Calculated properties

MgO, Ga_Mg–Sc_Mg center, charge +1, spin 1/2, about C2v symmetry, nucleus: Ga with 4 O at 2.02 to 2.17 Å, part of the defect and with the most spin / DD-PBE0 on HSE06 geometries (remark: this charge is never the stable one; the isotropic part lacks core polarization) / isotropic hf interaction constant a of ⁶⁹Ga 7914 MHz / anisotropic part (A∥ − a_iso)/2 of the ⁶⁹Ga hyperfine interaction 23.1 MHz
adsorbate-free β-Si3N4(0001), C atom (bonded to H and 2 C, and to Si of the surface) of intact adsorbed RuCp2, coverage 0.67 × 10¹⁴ cm⁻² / HSE06 ΔSCF on r2SCAN+rVV10 geometries (remark: not checked against measurements; the surface is metastable, as it has a lower form; partly dissociated, with a bond stretched by over 18%) / core-level C 1s binding-energy shift (relative to C bonded to H, 2 C and Ru in gaseous RuCp2) -0.51 eV